Crystal  Space group  Case  Method  Remark  Result
TiSi2  Fddd  Ru interstitial defect (Ru_i)  optB86b-vdW on r2SCAN geometries  not checked against measurements  solution energy (against bulk Ru) 2.37 eV
the reaction Al(C2H5)2(acac)* → Al(C2H5)(acac)* + C2H5* on Al-terminated θ-CuAl2(001)  -  acac: acetylacetonate  rev-vdW-DF2  this method puts whole depositions too far uphill  reaction energy (each species adsorbed separately) -0.24 eV
hexafluoroacetylacetone (enol) adsorbed on bare CoSi2(111), ending in a Si-Co-Si trilayer  -  molecularly adsorbed at 0.91 per nm²  vdW-DF2  -  shortest bond from adsorbate O to surface Si 1.75 Å
oxygen vacancy (V_O) in low-density amorphous InGaZnO4 (ρ = 5.24 g/cm³)  -  structure 6, 168 atoms per cell  DD-PBE0 + transition-state theory with r2SCAN prefactors  a learned potential made the glass; not checked against measurements; corrected for the glass's own relaxation  log10 of the defect's diffusivity in cm²/s (charge +2, at 100 °C) -25.3; log10 of the defect's diffusivity in cm²/s (charge +2, at 200 °C) -19.8; log10 of the defect's diffusivity in cm²/s (charge +2, at 300 °C) -16.3; log10 of the defect's diffusivity in cm²/s (charge +2, at 400 °C) -13.9